Computed values

Al2GaLuO6 (R3) by SCAN (remark: doubtful) => reciprocal of the direction-averaged inverse hole effective mass 2.180 m_e
LuY2LaO6 (P3m1) by GGA-PBEsol => reciprocal of the direction-averaged inverse hole effective mass 1.148 m_e
WSnO5 (Pm), sheared by +4.5% between the [001] and [010] axes by GGA-PBEsol (remark: doubtful) => reciprocal of the direction-averaged inverse hole effective mass 2.165 m_e
SnSiO4 (Cmmm), under biaxial strain of +1% in the (010) plane by GGA-PBEsol => reciprocal of the direction-averaged inverse hole effective mass 1.345 m_e
AgNaBr2 (P3m1), at the lattice parameters of NaAgCl2 by GGA-PBE => reciprocal of the direction-averaged inverse hole effective mass 0.965 m_e
GeSi3O8 (C2), +2% biaxial strain in the (001) plane by PBE+D3(BJ) => reciprocal of the direction-averaged inverse hole effective mass 2.442 m_e
AlScN2 (Cm) by r²SCAN => reciprocal of the direction-averaged inverse hole effective mass 1.223 m_e
GeSi2O6 (C2), +1.6% biaxial strain in the (001) plane by GGA-PBEsol (remark: doubtful) => reciprocal of the direction-averaged inverse hole effective mass 3.282 m_e